amorphous InGaO_x (In/Ga = 2/1), In atom (bonded to 6 O; 3.94 Å from the defect) at an O vacancy holding one H (charge -1; as H on metal; the missing O was bonded to 4 In; nearest metals In at 2.0 Å, In at 2.2 Å, In at 2.4 Å, In at 2.6 Å and Ga at 3.4 Å) by HSE06 on r²SCAN geometries (remark: such values missed their lab check, which had only other elements; a learned potential made the glass; it may ionize in a larger cell; metals trap two of the electrons, and in HSE06 such forms are almost never as stable as charge +1; includes a lasting rearrangement of the glass) → quadrupole coupling C_Q of ¹¹⁵In -218 MHz
amorphous InZnO_x (In/Zn = 2/1), In atom (with a share of the trapped electrons; neighbours O at 2.10, 2.10 and 2.14 Å; nearest metal In at 2.84 Å; 1.42 Å from the defect) at an O vacancy (charge 0; the missing O was bonded to 4 In; nearest metals In at 1.4 Å, In at 2.0 Å, In at 2.4 Å, In at 2.8 Å and Zn at 3.7 Å) by DFT (r2SCAN) (remark: such values missed their lab check, which had only other elements; a learned potential made the glass) → quadrupole coupling C_Q of ¹¹⁵In 204 MHz, field-gradient asymmetry η 0.40
amorphous InZnO_x (In/Zn = 5/1), In atom (with a share of the trapped electrons; neighbours O at 2.13, 2.15, 2.34 and 2.54 Å; nearest metal In at 2.93 Å; 1.7 Å from the defect) at an O vacancy holding one H (charge -1; as H on metal; the missing O was bonded to 3 In; nearest metals In at 1.7 Å, In at 1.9 Å, In at 2.3 Å, Zn at 3.0 Å and In at 3.8 Å) by HSE06 on r²SCAN geometries (remark: such values missed their lab check, which had only other elements; a learned potential made the glass; it may ionize in a larger cell; metals trap two of the electrons, and in HSE06 such forms are almost never as stable as charge +1; the sign means little, as η is near 1) → quadrupole coupling C_Q of ¹¹⁵In -326 MHz, field-gradient asymmetry η 0.88